{"formula": "HZO", "sg": "Pc, No. 7", "case": "defect pair of a Ti substitutional on Hf and a La substitutional on Hf, polar orthorhombic phase, Hf and Zr in alternate (001) planes, charge 0, spin 1/2, about C1 symmetry, nucleus: La with 8 O at 2.21 to 3.00 Å, part of the defect, 4.7 Å from the atom with the most spin", "xc": "PBEsol on HSE06 geometries", "remark": "a lower, rearranged state exists", "atomic spin population (Voronoi partitioning) [electrons]": 0.008}
{"formula": "monoclinic zirconia", "sg": "P2_1/c, No. 14", "case": "defect pair of a La substitutional on Zr and a La substitutional on Zr, charge -1, spin 1/2, about C1 symmetry, nucleus: Zr with 7 O at 2.07 to 2.20 Å, 2.18 Å from the atom with the most spin", "xc": "PBEsol on HSE06 geometries", "remark": "this charge is never the stable one", "atomic spin population (Voronoi partitioning) [electrons]": -0.014}
{"formula": "baddeleyite-type hafnium oxide", "case": "defect pair of an O monovacancy and a Sr substitutional on Hf, charge -1, spin 1/2, on the O site with 3 Hf at a mean 2.08 Å, about C1 symmetry, nucleus: Hf with 6 O at 2.05 to 2.18 Å, with the most spin", "xc": "r²SCAN on HSE06 geometries", "atomic spin population (Voronoi partitioning) [electrons]": 0.282}
{"formula": "A-lanthanum oxide", "case": "defect pair of a Ge substitutional on La and a F substitutional on O, charge +1, spin 1/2, on the O site with 6 La at a mean 2.73 Å, about Cs symmetry, nucleus: La with 7 O at 2.36 to 2.78 Å, 3.92 Å from the atom with the most spin, mean of 2 alike", "xc": "DFT-HSE06", "remark": "this charge is never the stable one", "atomic spin population (Voronoi partitioning) [electrons]": 0.005, "d contribution to the site's PAW-sphere spin magnetisation [electrons]": 0.002, "f-projected spin magnetization within the atom's PAW sphere [electrons]": 0.001}